- Na8Se3O [Pm-3m]: PBEsol (remark: doubtful: the cell and its end members may not have kept one structure) energy of mixing from Na2O and Na2Se in the Fm-3m structure 67.17 meV/atom